Calculated properties

clean Cu(111) surface, reaction Zr(NMe2)4 → Zr(NMe2)3* + NMe2* (Zr(NMe2)4 = tetrakis(dimethylamido)zirconium) at a full inhibitor layer of acetylacetone (enol) (bound by Hacac → C5H7O2* + ½ H2; 2.7 per nm²), less one molecule per cell,, 1.48 nm² surface unit cell
functional: r2SCAN+rVV10
remark: the inhibitors move aside, over an unknown barrier
length of the reacting Zr–N bond in the transition-state structure: 3.05 angstrom
length of the reacting Zr–Cu bond in the transition-state structure: 2.86 angstrom
length of the reacting N–Cu bond in the transition-state structure: 1.99 angstrom